HSE06 ΔSCF on r²SCAN geometries gives an O atom (of a hydroxyl; neighbours Ga at 1.91 Å (which has 4 O), Zn at 2.01 Å (4 O), In at 2.41 Å (6 O); H at 0.996 Å; 1.0 Å from the defect) at interstitial H (charge +1; as a hydroxyl; nearest metals Zn at 2.4 Å, Ga at 2.5 Å, Ga at 2.5 Å, In at 2.6 Å and In at 3.0 Å) in a-InGaZnO₄ at a low density of 5.53 g/cm³ (remark: a learned potential made the glass; without the cell's charged background, about 0.2 eV higher per unit of positive charge) an O 1s BE shift vs. mean O BE of the defect-free film of 1.87 eV.